Simulation summary

## one Ne atom on free-standing pristine monolayer 1H-MoSe2, at the transition state for passing through
r2SCAN+rVV10 results
distance from the sheet's mid-plane: 0.78 Å
Bader charge of Ne: -0.14 e
shortest distance from the guest Ne to the sheet's Mo: 2.27 Å
widening of the opening (mean in-plane move of the nearest atoms away from the guest): 0.23 Å
largest displacement of an atom of the sheet: 0.37 Å
deformation energy of the sheet: 2.21 eV

## Y single atom on pristine GaS monolayer, free-standing, at the lowest-energy site
r2SCAN+rVV10 results
remark: a lower state that displaces an atom of the sheet isn't counted
distance from the sheet's mid-plane: 3.53 Å
Bader charge of Y: 1.75 e
Hirshfeld moment of Y: 0.17 μB
net spin moment: 1 μB
shortest Y-S distance: 2.57 Å
shortest Y-Ga distance: 2.69 Å

## one Rh atom on a defect-free, freestanding hexagonal SiO2 bilayer, at the lowest-energy site
r2SCAN+rVV10 results
distance from the sheet's mid-plane: 0.00 Å
Bader charge of Rh: 0.06 e
Hirshfeld moment of Rh: 1.01 μB
net spin moment: 1 μB
shortest Rh-O distance: 2.44 Å
shortest Rh-Si distance: 3.01 Å

## single Pd atom on free-standing graphene with a six-atom hole (one ring), adatom at its binding site
r2SCAN+rVV10 results
remark: this method missed its lab check
distance from the sheet's mid-plane: 0.01 Å

## one Ag atom on a defect-free, freestanding hexagonal SiO2 bilayer, TS for passing through the sheet
r2SCAN+rVV10 results
distance from the sheet's mid-plane: 2.33 Å
Bader charge of Ag: 0.13 e
Hirshfeld moment of Ag: 0.51 μB
net spin moment: 1 μB
shortest Ag-O distance: 2.71 Å
shortest Ag-Si distance: 3.14 Å

## Mn (single atom) / free-standing pristine 1L 1H-MoTe2, adatom at its binding site
r2SCAN+rVV10 results
remark: this method missed its lab check
distance from the sheet's mid-plane: 3.59 Å

## pristine monolayer hexagonal BN (h-BN), free-standing, with a single gold atom on it, adatom at its binding site
r2SCAN+rVV10 results
remark: this method missed its lab check
distance from the sheet's mid-plane: 2.42 Å

## Zn adatom on free-standing graphene with a hexavacancy (one six-membered ring missing) whose 6 rim atoms are replaced by N, adatom at its binding site
r2SCAN+rVV10 results
remark: this method missed its lab check
distance from the sheet's mid-plane: 0.00 Å

## one Na atom on free-standing monolayer h-BN with a six-atom hole (one ring) whose 6 rim atoms each carry one H, at the transition state for passing through
r2SCAN+rVV10 results
distance from the sheet's mid-plane: 0.11 Å
Bader charge of Na: 0.76 e
Hirshfeld moment of Na: 0.20 μB
net spin moment: 1 μB
shortest Na-H distance: 2.07 Å
shortest Na-B distance: 2.66 Å

## isolated Zr atom on substrate-free 1H-MoS2 single layer with two side-by-side through-thickness S divacancies, TS for passing through the sheet
r2SCAN+rVV10 results
distance from the sheet's mid-plane: 0.49 Å
Bader charge of Zr: 1.41 e
Hirshfeld moment of Zr: 0.15 μB
net spin moment: 2 μB
shortest Zr-Mo distance: 2.26 Å
shortest Zr-S distance: 2.56 Å

## free-standing monolayer h-BN with a four-atom hole (one N and its three neighbours) whose 6 rim atoms are O-substituted, plus one adsorbed Cs atom, TS for passing through the sheet
r2SCAN+rVV10 results
distance from the sheet's mid-plane: 0.05 Å
Bader charge of Cs: 0.70 e
Hirshfeld moment of Cs: 0.33 μB
net spin moment: 1 μB
shortest Cs-O distance: 2.67 Å
shortest Cs-B distance: 3.05 Å

## Cu/1H-MoS2 free-standing monolayer with one S2 double vacancy, both S atoms of a column removed (one Cu atom), TS for passing through the sheet
r2SCAN+rVV10 results
distance from the sheet's mid-plane: 0.00 Å
Bader charge of Cu: -0.49 e
Hirshfeld moment of Cu: 0.02 μB
net spin moment: 1 μB
shortest Cu-Mo distance: 2.17 Å
deformation energy of the sheet: 3.24 eV

## free-standing monolayer h-BN with a four-atom hole (one N and its three neighbours) whose 6 rim atoms are O-substituted, plus one adsorbed Pd atom, TS for passing through the sheet
r2SCAN+rVV10 results
distance from the sheet's mid-plane: 0.00 Å
Bader charge of Pd: 0.05 e
Hirshfeld moment of Pd: 0.00 μB
net spin moment: 0 μB
shortest Pd-O distance: 2.57 Å
shortest Pd-B distance: 2.94 Å

## one Zr atom on free-standing monolayer h-BN with a six-atom hole (one ring) whose 6 rim atoms each carry one H, where it lands
r2SCAN+rVV10 results
remark: this method missed its lab check
distance from the sheet's mid-plane: 0.33 Å

## isolated strontium atom on a free-standing hexagonal BN monolayer with a single boron vacancy, adatom at its binding site
r2SCAN+rVV10 results
remark: this method missed its lab check
distance from the sheet's mid-plane: 1.96 Å

## Ca single atom on pristine 1T-phase HfS2 monolayer, free-standing, TS for passing through the sheet
r2SCAN+rVV10 results
distance from the sheet's mid-plane: 0.00 Å
Bader charge of Ca: 1.33 e
shortest Ca-S distance: 2.70 Å
shortest Ca-Hf distance: 2.79 Å
deformation energy of the sheet: 4.86 eV

## Cd (single atom) / free-standing pristine 1L 1H-MoSe2, TS for passing through the sheet
r2SCAN+rVV10 results
distance from the sheet's mid-plane: 0.78 Å
Bader charge of Cd: 0.51 e
Hirshfeld moment of Cd: 0.03 μB
net spin moment: 0 μB
shortest Cd-Se distance: 2.40 Å
shortest Cd-Mo distance: 2.62 Å

## one Pt adatom on unsupported graphene with one missing C atom, under 4% biaxial tension, adatom at its binding site
r2SCAN+rVV10 results
remark: this method missed its lab check
distance from the sheet's mid-plane: 0.96 Å

## one Ir atom on free-standing pristine monolayer GaS, at its deepest site
r2SCAN+rVV10 results
distance from the sheet's mid-plane: 0.42 Å
Bader charge of Ir: -1.13 e
Hirshfeld moment of Ir: 0.37 μB
net spin moment: 1 μB
shortest Ir-Ga distance: 2.41 Å
shortest Ir-S distance: 2.58 Å

## Ag adatom on suspended single-layer 1H-MoS2 with a single Re_Mo substitution, adatom at its binding site
r2SCAN+rVV10 results
remark: this method missed its lab check
distance from the sheet's mid-plane: 3.56 Å

## Y adatom on free-standing graphene with a divacancy having 4 edge C atoms substituted by O, adatom at its binding site
r2SCAN+rVV10 results
remark: this method missed its lab check
distance from the sheet's mid-plane: 0.43 Å

## Ru adatom on free-standing 1H-WSe2 monolayer with a WSe_6 vacancy, one W removed with all six nearest Se, adatom at its binding site
r2SCAN+rVV10 results
remark: this method missed its lab check
distance from the sheet's mid-plane: 0.00 Å

## one Y atom on free-standing monolayer 1T-SnS2 with two S vacancies, one in each face and as close as they can be, at its deepest site
r2SCAN+rVV10 results
distance from the sheet's mid-plane: 0.23 Å
Bader charge of Y: 1.98 e
shortest Y-S distance: 2.67 Å
shortest Y-Sn distance: 3.40 Å

## one Al atom on free-standing graphene with a divacancy whose 4 rim atoms are replaced by O, at its deepest site
r2SCAN+rVV10 results
distance from the sheet's mid-plane: 0.78 Å
Bader charge of Al: 1.76 e
Hirshfeld moment of Al: 0.65 μB
net spin moment: 1 μB
shortest Al-O distance: 1.75 Å
shortest Al-C distance: 1.98 Å